* clean Co(0001) surface, reaction HfCl4 → HfCl3* + Cl* at a full inhibitor layer of aniline (bound by aniline → C6H6N* + ½ H2; 2.0 per nm²), less one molecule per cell,, A = 1.47 nm² per cell: optB88-vdW//r²SCAN+rVV10 (remark: not checked against measurements) ΔE, separated reactants → adsorbed products -2.23 eV
* reaction Ni(EtCp)2* → Ni(cyclo[C(CHCH3)CHCHCHCH])(EtCp)* + H* on Ni-terminated δ-Ni2Si(100) (axes b < a < c): r²SCAN+rVV10//rev-vdW-DF2 (remark: this method puts whole depositions too far uphill) reaction energy relative to isolated adsorbed species, without coadsorbate interactions -2.62 eV
* β-phase Si3N4(0001) covered by 6.0 OH and 6.0 NH per nm², reaction O-H* + Hf(MeCp)2Me2 → O-Hf(MeCp)Me2* + MeCpH (Hf(MeCp)2Me2 = dimethylbis(methylcyclopentadienyl)hafnium), A = 1.50 nm² per cell: r²SCAN+rVV10 (remark: not checked against measurements; the slab has a lower form) ΔE, separated reactants → adsorbed products -0.84 eV, ΔEr for non-interacting reactants going to non-interacting products -0.35 eV, gaseous product desorption energy 0.50 eV
* the reaction CH3NH* → CH3N* + H* on Ru(10-11): RPBE//rev-vdW-DF2 (remark: not checked against measurements) reaction energy relative to isolated adsorbed species, without coadsorbate interactions -0.74 eV